Crystal, Symmetry, System, Theory, Result, experiment
ZrRuN2, "R-3m, no. 166", -, PBEsol, calculated energy gap 0.4 eV, -
ZnTiO2Cl2, -, "Br substituting for Cl (next to 2 Ti) in a sheet, 1 in 8", PBE, lattice parameter along the a axis 3.383 Å; lattice parameter b 3.739 Å; thickness excluding van der Waals radii 5.584 Å; avg. dopant–NN distance (2 neighbors) 2.622 Å; change in the in-plane area per atom 0.512 %, -
rucklidgeite (PbBi2Te4), -, "atomically thin sheet, 2 layers", rev-vdW-DF2, electron affinity χ 4.6 eV, -
brucite-type H2FeO2, -, -, r2SCAN+rVV10, lattice parameter along the a axis 3.232 Å; c lattice constant 4.437 Å; density 3.719 g/cm^3; ⟨dNN⟩ 1.200 Å; mean interlayer distance 4.437 Å, "a = 3.258, c = 4.605 Å (hexagonal), density 3.4 g/cm³ (hexagonal, 298 K)"